When SrCa<sub>2</sub>(PO<sub>4</sub>)<sub>2</sub> (No. 166) is calculated with r²SCAN, the electronic permittivity by r2SCAN is 3.02.